complex of one oxygen vacancy and added NH near the boundary between an amorphous SiO2 film and the underlying amorphous InGaZnO4 (atomistic model 2), z = 1.7 Å into amorphous SiO2, with z = 0 at interface 1; DFT-HSE06 (remark: one site in one model; a metastable level; this method missed its lab check); (+2/+1) charge transition level above the a-InGaZnO4 VBM: 1.04 eV; (+1/0) charge transition level above the a-InGaZnO4 VBM: 0.40 eV
V_O + F near the interface of a-HfO2 on a-InGaZnO4, z = 1.0 Å into amorphous InGaZnO4, with z = 0 at interface 1; DFT-r2SCAN (remark: one site in one model; one charge is only metastable; includes a wider rearrangement of the stack; the same calculation in HSE06 missed its lab check); (+1/0) charge transition level above the a-InGaZnO4 VBM: 3.66 eV; (+1/-1) charge transition level above the a-InGaZnO4 VBM: 2.76 eV
V_O + H near the interface of a-Al2O3 on a-InGaZnO4, z = 0.2 Å into amorphous InGaZnO4, with z = 0 at interface 1; DFT-HSE06 (remark: one site in one model; the glass itself may hold the carrier; the passivant doesn't stay bonded at the defect; its depth differs with its charge; this method missed its lab check); (+3/+1) charge transition level above the a-InGaZnO4 VBM: 2.61 eV